r2SCAN meta-GGA gives AlMgON (P4/mmm) a volume of 9 Å³ per atom. r2SCAN+rVV10 predicts that tetragonal GeAs (non-spin-polarized) has a volume of 20 Å³ per atom.